Calculated properties

## hafnium zirconate in P-4m2, +0.8% biaxial strain in the (001) plane
LDA results
volume: 10.8 Å³/atom